Simulation summary

[ωB97M-V/SMD//B3LYP-D4] hydrolytic cleavage of the silicon–oxygen bond of the SiO2 model compound Si(OSiH3)(OH)2-OSiH3 facilitated by aqueous H3PO4, 3 further explicit waters, etchant at 1 mol/L, associative path (remark: this method missed its lab check): electronic energy of the exit-channel complex relative to the separated-reactant asymptote = -33.0 kJ/mol
[LDA] (111)-oriented SrTiO3/BaTiO3 perovskite superlattice, 1 and 3 cation planes in turn, stress-free, space group R3m, pseudocubic axes a ≤ b ≤ c, single domain at 0 K and fixed strain (remark: the same calculation in r2SCAN+rVV10 missed its lab check; functionals disagree over twofold along one direction; the cell is polar, so this may be a frozen ferroelectric's response; omits the quantum motion that keeps real SrTiO3 non-polar): smallest principal component of the static permittivity tensor = 84.2, principal static dielectric constant ε_2 (ε_1 ≤ ε_2 ≤ ε_3) = 182, largest principal static dielectric constant = 201
[PBEsol] β-Si3N4(0001) with 6.0 NH2 and 6.0 NH per nm², band of the N-H stretch of hydrogen-bonded NH2 bonded to two Si (the lower in wavenumber of 2 such; one mode per cell) at the reacting site after the step N-H* + MoCl5 → N-MoCl4* + HCl, 1.5 nm² cell (remark: such values missed their lab check in r2SCAN+rVV10; the product may have lower forms): vibrational frequency in the harmonic approximation = 2534 1/cm
[ωB97M-V//ωB97X-D3(BJ)] gas-phase reaction Hf(CH3O)(MeCp)2(CH3) + cyclo[NHSiH2NHSiH2] → Hf(cyclo[NSiH2NHSiH2])(MeCp)2(CH3) + CH3OH, second reactant: a molecular model of a silazane ring of two Si; surface modeled: silicon nitride (remark: not checked against measurements; a structure keeps a stray imaginary mode; part of the path wasn't followed, so the barrier may be higher): ΔH‡ (298 K, singlet path, vs. separated reactants) = 42.3 kJ/mol
[PBEsol] polar orthorhombic (Pca21) ZrO2 with Co on 3.12% of the cation sites and compensating vacancies on 1.56% of the O sites, stress-free, one quasi-random Zr31CoO63 cell, uniform polarization reversal with the polar and spacer layers swapping roles (remark: not checked against measurements): energy barrier to polarisation reversal, ΔE_b = 40.9 meV per formula unit, total energy change on polarization reversal with the dopant configuration frozen = 20.8 meV per formula unit, ferroelectric polarization P_s along c, half of the total reversal 2P_s = 50.6 μC/cm2
[LC-ωPBE + transition-state theory with a kT/h prefactor] Si dangling-bond defect of the Si_2O≡Si type near the interface of Al2O3 on Si(001), 0.6 Å into the Si from interface 2, the lower (001) face of Si against Al2O3, total charge 0, reaction: Si• + H2 → Si-H + H (remark: one path at one site in one model; the released atom ends up bonded, not free; the same calculation in HSE06 missed its lab check): log10 of the ZPE-corrected forward rate constant in s⁻¹ at 125 °C = 3.1, log10 of the ZPE-corrected forward rate constant in s⁻¹ at 400 °C = 7.3
[transition-state theory on HSE06-D3(BJ)//r2SCAN+rVV10] methylated amorphous SiO2 (a model of SiOCH), with 2.8 Si-CH3 and 1.4 OH per nm², carrying the product of O-H* + Mo(NtBu)2(NMe2)2 → O-Mo(NtBu)2(NMe2)* + HNMe2, reaction Mo(NtBu)2(NMe2)* + H2 → MoH(NtBu)2* + HNMe2, 1.45 nm² cell, gas at 10 Pa (remark: not checked against measurements; one patch of a glass that a learned potential made; the reference surface relaxed to a lower form; the slab may have a lower form): log10 of the net turnover frequency in s⁻¹ at 150 °C, neglecting competing reactions = -12.9, log10 of the net turnover frequency in s⁻¹ at 250 °C, neglecting competing reactions = -9.9, log10 of the net turnover frequency in s⁻¹ at 350 °C, neglecting competing reactions = -7.9, log10 of the net turnover frequency in s⁻¹ at 450 °C, neglecting competing reactions = -6.5
[ωB97M-V//ωB97X-D3(BJ)] gaseous RuH, name: ruthenium monohydride (remark: not a one-electron transition, so may not be a spectrum's first strong band): Ru 4d contribution to the hole orbital after ionisation without geometry relaxation = 100 %, r_rms of the orbital vacated on vertical ionisation = 1.0 Å
[rev-vdW-DF2] transition state for O penetration into the Si-terminated CoSi2(111) surface, the most weakly bound atom of an adsorbed layer of 4.0 O atoms/nm² (2 per cell), with the others left on the surface, between its most stable site on the surface and that up to 2.58 Å deep (remark: a whole plane shifted sideways, so it may depend on the slab's size; the saddle leads to a state with another adatom moved): O Bader charge = -1.55 e
[r2SCAN+rVV10] zinc-blende InSb (F-43m), P on Sb's site: Q_Bader(P), q = 0 = -0.92 e
[r2SCAN ΔSCF on r2SCAN+rVV10 geometries] bare Si(100) p(2×2) surface with tilted dimers, O atom (in C5H7O; bonded to C, and to Si of the surface) of reacted acetylacetone (enol) (split into C5H7O (on Si) and OH (on Si)), coverage 0.85 per nm² (remark: other products may be lower; less sure, as electrons probably drifted into a level that the hole pulls down): O 1s binding energy (referenced to the vacuum level of the adsorbate-free surface, calibrated to one measured line) = 537.77 eV
[r2SCAN molecular dynamics] clean Mo(110), one impact of a neutral 35 eV Ar atom, incident along the normal, on a line that passes 0.87 Å from Mo at the top and 0.84 Å from Mo 2.1 Å below the top, slab at 0 K, depths below the host's highest atom, negative above it (remark: one trajectory, not a mean): projectile depth at 29.3 fs = -0.92 Å, projectile depth at 38.1 fs = -0.79 Å, projectile depth at 59.6 fs = -1.68 Å, projectile depth at 69 fs = -2.29 Å, projectile depth at 78.2 fs = -2.90 Å, projectile depth at 96.6 fs = -4.12 Å